Calculated properties

1. wurtzite GaN (P63mc), As on N's site next to P on N's site, charge +1, spin 1/2, about C1 symmetry, nucleus: Ga with 3 N at 1.92 to 1.93 Å and 1 As at 2.29 Å, 2.29 Å from the atom with the most spin, the lower in isotropic coupling's size of 2 such: HSE06 hybrid DFT (remark: the isotropic part lacks core polarization) A_iso(⁶⁹Ga) -30.1 MHz, Ga-69 dipolar hyperfine constant A_dip (A∥ = A_iso + 2A_dip) -1.27 MHz